{"compound": "MgHf3As4", "space_group": "Pm-3m, No. 221", "method": "HSE", "bulk modulus B [GPa]": 118}
{"compound": "Zr2AuZn", "space_group": "Pmm2", "method": "GGA-PBEsol", "bulk modulus B [GPa]": 123}